formula, space group, system, functional, remark, result
Mg₂Pt₆B, "Fm3̄m, cubic", "point defect Ca_{Mg}, sublattice concentration 1/8", optPBE-vdW, -, density of states within about 0.4 eV of the Fermi level 0.491 states/eV per atom
FeIr3, Pm-3m, "Sn substituting for Fe, 1 in 8", DFT-r2SCAN, doubtful, density of states within about 0.4 eV of the Fermi level 0.866 states/eV per atom; net spin moment of the cell 25.79 μB; largest spin moment on one atom 3.287 μB
RhPtSi, F-43m, "Ir substituting for Pt, 1 in 8", DFT (LDA), -, density of states within about 0.4 eV of the Fermi level 0.357 states/eV per atom
Ti₄V₂C₃N₃, "P3m1, trigonal", -, DFT-PBEsol, -, density of states within about 0.4 eV of the Fermi level 0.427 states/eV per atom; shear modulus (Hill average) 208.1 GPa; Young's modulus (Hill average) 507.5 GPa; elastic constant C11 567.1 GPa; elastic constant C12 152.6 GPa; elastic constant C13 181.3 GPa
ScAgGa, "P31m, trigonal", -, DFT-PBEsol, -, density of states within about 0.4 eV of the Fermi level 0.494 states/eV per atom
Sc₃Co₂Ga, "P4/mmm, tetragonal", "point defect Mn_{Co}, sublattice concentration 1/8", DFT-PBEsol, -, density of states within about 0.4 eV of the Fermi level 0.653 states/eV per atom; spin polarisation near the Fermi level 4.35 %; largest spin moment on one atom 0.509 μB
CaMgCu, "P2₁/c, monoclinic", -, DFT-PBEsol, -, density of states within about 0.4 eV of the Fermi level 0.564 states/eV per atom
HfNi₄Al₃, "P4/mmm, tetragonal", -, r2SCAN+SOC, -, density of states within about 0.4 eV of the Fermi level 0.501 states/eV per atom
Mg₃CdPdPtCu₆, "R3m, rhombohedral", -, BEEF-vdW, -, density of states within about 0.4 eV of the Fermi level 0.313 states/eV per atom
LaRu₂AlInB, "P4mm, tetragonal", -, DFT-r2SCAN, -, density of states within about 0.4 eV of the Fermi level 0.369 states/eV per atom; energy of mixing from LaRu2Al2B and LaRu2In2B in the P4/mmm structure -23.47 meV/atom
YNiAl3, Pnma, -, DFT-r2SCAN, -, density of states within about 0.4 eV of the Fermi level 0.419 states/eV per atom
Y₃NiSn₅, "P31m, trigonal", "point defect Bi_{Sn} (9-fold site), sublattice concentration 1/15", sX-LDA, -, density of states within about 0.4 eV of the Fermi level 0.494 states/eV per atom